Simulation summary

| Formula | Case | Theory | Remark | Result |
|---|---|---|---|---|
| NH2/NH-terminated amorphous Si3N4 (4.3 NH2/nm², 4.3 NH/nm²) | reaction Ru(chd)(CO)3 → RuC9H8O3(NH2)* (in which the surface's Si-N bond parts, with what it took from the surface in brackets; Ru(chd)(CO)3 = tricarbonyl(1,3-cyclohexadiene)ruthenium), A = 1.16 nm² per cell | HSE06-D3(BJ)//r2SCAN+rVV10 | r2SCAN+rVV10 missed its lab check on barriers; its edge-sharing tetrahedra may be unusually reactive; one patch of a glass that a learned potential made; the slab has a lower form | activation barrier from the adsorbed state 1.70 eV; TS energy relative to separated reactants 0.80 eV |
| methylated a-SiO2 (SiOCH model) with 2.8 Si-CH3 and 1.4 OH per nm² | reaction O-H* + Mo(NtBu)2(NMe2)2 → O-Mo(NtBu)2(NMe2)* + HNMe2 (Mo(NtBu)2(NMe2)2 = bis(tert-butylimido)bis(dimethylamido)molybdenum), A = 1.45 nm² per cell | r2SCAN+rVV10 | this method missed its lab check on barriers; one patch of a glass that a learned potential made; the slab may have a lower form | activation barrier from the adsorbed state 0.20 eV; TS energy relative to separated reactants -0.87 eV |
| clean Si(001)-2×1, with its top three layers of Ge | reaction SiH3CH3(g) → SiH2CH3* + H* (dissociative adsorption) at the two atoms of one dimer (bare Ge and bare Ge), 2.36 nm² cell | r2SCAN+rVV10 | this method missed its lab check on barriers | activation energy from the adsorbed state 0.63 eV; transition state energy with respect to the isolated reactants 0.16 eV; energy barrier of the reverse step 1.76 eV; overall energy barrier (largest rise from any state to a later one) 0.63 eV |
| H-covered Si(001)-2×1 | reaction Si2H6(g) + H* → Si2H5* + H2(g) (exchange with a surface group; the molecule's Si atom gives one of its own H atoms to the leaving group, and takes the surface's) at a surface Si atom, 2.36 nm² cell | ωB97M-V//r2SCAN+rVV10 with a CCSD(T) cluster correction | not checked against measurements | activation energy from the adsorbed state 2.40 eV; transition state energy with respect to the isolated reactants 1.92 eV; reverse activation barrier measured from the adsorbed final state 2.34 eV; Ea,overall incl. desorption (largest energy increase from any state to a later one) 2.40 eV |